Simulation summary

r²SCAN gives KAuSe (100) (Cmcm, no. 63) (slab thickness = 9.7 Å) an ionization potential of 4.49 eV.
r²SCAN predicts that In substituting for Si in Na4MgSi2Se6 (C2) (1 in 4) has a substitutional energy of 1.18 eV.
DFT-LDA predicts that Ni7PdCu4Sn4 (Pmmm, no. 47) (remark: doubtful: it includes the strain energy of another functional's geometry) has an excess enthalpy over a mechanical mixture of Pmmm Pd2CuSn and Pmmm Ni2CuSn of 13.75 meV per atom.
r²SCAN predicts that a neutral Ga vacancy (VGa) in AuGa2Se4 (P-42m, no. 111) (calculated in a cell of 28 atoms) has a D(E) averaged from about 0.4 eV below to about 0.4 eV above EF of 0.374 states/eV per atom.
MACE-MPA-0+D3(BJ) (machine-learned potential) predicts that a neutral Se vacancy (VSe) (next to 1 Hg and 3 Zn) in CdHgZn2Se4 (P1, no. 1) (32-atom supercell, referenced to the pure elements) has a defect formation enthalpy ΔHf of 2.11 eV.
r²SCAN predicts that Mg substituting for Zn (MgZn) in zinc gallium oxide (ZnGa2O4) (Imma, no. 74) (1/4 substitution) has a substitutional energy of -3.03 eV.
rev-vdW-DF2 predicts that an isolated sheet of Hf2S2SeTe (Pm, no. 6) (1-layer) has a ΔHf of -1.31 eV atom⁻¹.
r²SCAN gives a neutral O vacancy (VO) (next to 1 Mn and 2 W) in manganese(II) tungstate (MnWO4) (P2/c, no. 13) (calculated in a cell of 24 atoms) a net magnetic moment of the simulation cell (spin only) of 20 μB and a largest on-site spin moment of 4.475 μB.
PET-OMAD-S (machine-learned potential) gives Bi substituting for Pb (BiPb) in Sr2PbSnO6 (P2_1/c, no. 14) (1/4 substitution) a substitutional energy of -0.34 eV.
HISS predicts that S substituting for P (SP) in La3Rh9P2 (P-3m1, no. 164) (1/4 substitution) has a D(E) averaged from about 0.4 eV below to about 0.4 eV above EF of 0.384 states/eV per atom.
HSE gives a neutral Zn vacancy (VZn) in La2Zn2Al3 (P2_1/m, no. 11) (calculated in a cell of 28 atoms) a D(E) averaged from about 0.4 eV below to about 0.4 eV above EF of 0.525 states/eV per atom.
HSE03 predicts that a film with its surfaces parallel to the (110) planes of K2NaZnF6 (film thickness ~9 Å) has a work function Φ of 8.55 eV.
PBEsol+DMFT gives the (10-10) surface of Mn2Ge (P63/mmc) (10.7 Å film) a theoretical band gap of 0.00 eV.
rev-vdW-DF2 gives ZrSnPtSe3Te3 (Cm, no. 8) a D(E) averaged from about 0.4 eV below to about 0.4 eV above EF of 0.284 states/eV per atom.
r2SCAN+D4 gives a sheet of Te2Se (R3m) (1 layer) a harmonic mean of the directional hole effective masses of 0.623 m₀.
PBEsol+DMFT predicts that a neutral Co vacancy (VCo) (8-fold site) in TiIr2Co3Al2 (P-4m2, no. 115) (calculated in a cell of 32 atoms) has a highest long-lived on-site d-electron moment in the paramagnetic (PM) phase of 1.772 μB and a max. d-shell μ_inst of 1.957 μB.